Calculated properties

PBEsol run on tetragonal BiPt2Y3Pr2 (I-42m), H_i (remark: 4f moments left out) finished: binding energy Eb of one inserted H atom = 1.12 eV, volume occupied by a single inserted H atom = 0.1 Å^3, change in total magnetic moment of the cell on adding one H atom = 0.00 Bohr magnetons
r2SCAN run on tetragonal Rh2HoP2 (I4/mmm), H_i (remark: 4f moments left out) finished: binding energy Eb of one inserted H atom = -1.30 eV, volume occupied by a single inserted H atom = 4.2 Å^3, change in total magnetic moment of the cell on adding one H atom = 0.00 Bohr magnetons